| formula | system | theory | remark | thermochemical threshold energy at 0 K [eV] |
|---|---|---|---|---|
| gas-phase dissociative ionization e⁻ + MoCpCl(CO)3 → MoCp(CO)3 + Cl⁺ + 2 e⁻ | - | r2SCAN-D4//ωB97X-D3(BJ) | not checked against measurements | 16.12 |
| electron ionization of gaseous HfF₂(NH₃) with neutral loss of HfF₂ to leave NH₃⁺ and 2 free electrons | - | ωB97M-V//ωB97X-D3(BJ) | not checked against measurements; the spin-orbit correction may lower a closed shell slightly too much | 10.97 |
| the gas-phase ion-pair formation e⁻ + CdMe → Cd⁺ + CH3⁻ + e⁻ | - | CCSD(T)//ωB97X-D3(BJ) | not checked against measurements | 9.25 |
| the gas-phase dissociative electron attachment e⁻ + SiH2I → SiH2⁻ + I | - | ωB97M-V//ωB97X-D3(BJ) | not checked against measurements | 1.12 |
| gas-phase ion-pair formation e⁻ + Et2S2 → CH3CH2SSCH2⁺ (rearranged) + CH3⁻ + e⁻ | parent molecule: diethyl disulfide | PBE0-D3(BJ)//ωB97X-D3(BJ) | not checked against measurements | 10.24 |
| gas-phase dissociative ionization e⁻ + MoCl(OEt) → MoCl + OEt⁺ (rearranged) + 2 e⁻ | - | r2SCAN-D4//ωB97X-D3(BJ) | not checked against measurements | 9.90 |
| O atom elimination from RuOCl upon gas-phase electron capture to leave the RuCl⁻ anion | - | B2GP-PLYP-D3(BJ)//ωB97X-D3(BJ) | not checked against measurements; a ground state's spin is unsure | 3.47 |
| electron ionization of gaseous CuCl(NH₂) with neutral loss of CuCl to leave NH₂⁺ and 2 free electrons | - | CCSD(T)//ωB97X-D3(BJ) | not checked against measurements | 13.43 |
| dipolar dissociation (DD) channel e⁻ + MoO(NH₂) → [NH₂]⁻ + [MoO]⁺ + e⁻ (gas phase) | - | ωB97M-V//ωB97X-D3(BJ) | not checked against measurements; a ground state's spin is unsure | 10.88 |
| gas-phase dissociative ionization e⁻ + MoO(Me-amd)2 → MoO(Me-amd)⁺ + Me-amd + 2 e⁻ | Me-amd: N,N'-dimethylacetamidinato | ωB97M-V//ωB97X-D3(BJ) | not checked against measurements | 10.93 |
| gas-phase dissociative ionization e⁻ + EtCpH → EtCp⁺ + H + 2 e⁻ | parent molecule: 1-ethylcyclopentadiene | PBE0-D3(BJ)//ωB97X-D3(BJ) | a ground state's spin is unsure | 11.09 |
| the gas-phase dissociative ionization e⁻ + SiMe(NH2) → Si(NH2) + CH3⁺ + 2 e⁻ | - | r2SCAN-D4//ωB97X-D3(BJ) | not checked against measurements | 13.01 |
| gas-phase dissociative ionization e⁻ + ZnH(OiPr) → ZnH + OiPr⁺ (rearranged) + 2 e⁻ | - | CCSD(T)//ωB97X-D3(BJ) | not checked against measurements | 9.72 |
| the gas-phase dissociative electron attachment e⁻ + AlH2(vinyl) → AlH(vinyl) + H⁻ | - | PBE0-D3(BJ)//ωB97X-D3(BJ) | not checked against measurements | 2.83 |
| dissociative electron attachment to gas-phase WO₂Cl₂ yielding O⁻ and WOCl₂ | - | ωB97M-V//ωB97X-D3(BJ) | not checked against measurements; a ground state's spin is unsure | 5.38 |
| the gas-phase dissociative ionization e⁻ + B2Br4 → BBr2BBr⁺ + Br + 2 e⁻ | parent molecule: diboron tetrabromide | CCSD(T)//ωB97X-D3(BJ) | not checked against measurements | 11.32 |
| the gas-phase dissociative ionization e⁻ + Ga(O2CH)2 → Ga(O2CH) + O2CH⁺ (rearranged) + 2 e⁻ | - | B2GP-PLYP-D3(BJ)//ωB97X-D3(BJ) | not checked against measurements | 9.88 |
| the gas-phase dissociative electron attachment e⁻ + Si2HCl5 → SiHCl2SiCl2 + Cl⁻ | parent molecule: pentachlorodisilane | r2SCAN-D4//ωB97X-D3(BJ) | not checked against measurements | 0.90 |
| gas-phase dissociative electron attachment e⁻ + TiCp(OMe)3 → Ti(OMe)3 + Cp⁻ | - | r2SCAN-D4//ωB97X-D3(BJ) | not checked against measurements | 1.39 |
| gas-phase dissociative ionization e⁻ + AlMe2(iBu) → AlMe(iBu) + CH3⁺ + 2 e⁻ | - | CCSD(T)//ωB97X-D3(BJ) | not checked against measurements | 13.35 |
| electron-impact ion-pair formation from gas-phase SOF₃ giving SF₃⁺ and O⁻ | - | B2GP-PLYP-D3(BJ)//ωB97X-D3(BJ) | not checked against measurements | 10.88 |
| gas-phase reaction e + ZrH₃Cl → ZrH₂Cl + H⁺ + 2e | - | CCSD(T)//ωB97X-D3(BJ) | not checked against measurements; a structure keeps a stray imaginary mode | 16.65 |
| gas-phase reaction e + IrCl₃Br → IrCl₂Br + Cl⁺ + 2e | - | r2SCAN-D4//ωB97X-D3(BJ) | not checked against measurements; a ground state's spin is unsure | 15.62 |
| gas-phase dissociative ionization e⁻ + Si(vinyl)Cl → SiCl⁺ + C2H3 + 2 e⁻ | - | CCSD(T)//ωB97X-D3(BJ) | not checked against measurements | 10.89 |
| gas-phase reaction e + SBr₂ → SBr + Br⁺ + 2e | - | B2GP-PLYP-D3(BJ)//ωB97X-D3(BJ) | not checked against measurements | 13.66 |
| gas-phase dissociative electron attachment e⁻ + Y(vinyl)Cl2 → Y(vinyl)Cl⁻ (rearranged) + Cl | - | CCSD(T)//ωB97X-D3(BJ) | not checked against measurements | 4.19 |
| gas-phase dissociative electron attachment e⁻ + RuMe(CO)2 → Ru(CO)2⁻ + CH3 | - | B2GP-PLYP-D3(BJ)//ωB97X-D3(BJ) | not checked against measurements | 0.59 |
| gas-phase dissociative ionization e⁻ + Si(OH)(OtBu)2 → Si(OtBu)2⁺ + OH + 2 e⁻ | - | r2SCAN-D4//ωB97X-D3(BJ) | not checked against measurements | 11.19 |
| the gas-phase dissociative ionization e⁻ + MoSF3 → MoSF2⁺ + F + 2 e⁻ | - | B2GP-PLYP-D3(BJ)//ωB97X-D3(BJ) | not checked against measurements; spin-contaminated | 13.73 |
| gas-phase dissociative ionization e⁻ + FeCpCl → FeCl⁺ + Cp + 2 e⁻ | - | ωB97M-V//ωB97X-D3(BJ) | not checked against measurements | 11.73 |
| electron-impact ion-pair formation from gas-phase GeHCl₂ giving GeHCl⁺ and Cl⁻ | - | B2GP-PLYP-D3(BJ)//ωB97X-D3(BJ) | not checked against measurements | 8.38 |
| electron-impact ion-pair formation from gas-phase IrF₂(NH₂) giving IrF(NH₂)⁺ and F⁻ | - | PBE0-D3(BJ)//ωB97X-D3(BJ) | not checked against measurements | 9.54 |